Computed values

TASK on r2SCAN geometries predicts that N-site-doped GaN (P63mc, [As]/([As]+[N]) = 6.25%, N_As = 2.7×10²¹ cm⁻³) (periodically doped with neutral impurities, r2SCAN cell parameters from before doping, excluding SOC) (remark: not checked against measurements; the valence band edge is ill-defined) has a calculated mean energy of the second-lowest impurity band in the gap relative to the VBM of 0.68 eV, a calculated lower edge of the second-lowest in-gap impurity band relative to the valence band maximum of -0.03 eV, a calculated E_top of the second-lowest in-gap impurity band − E_VBM of 1.23 eV, a filling fraction of the second-lowest in-gap impurity band of 100 %, an As-projected weight of the second-lowest impurity band within the bandgap of 30 % and a share of the second-lowest impurity band in the gap residing on As's neighboring atoms of 25 %.